At the r²SCAN level, Co3Fe2 (I4/mmm) shows a net moment of 2.26 μB/atom.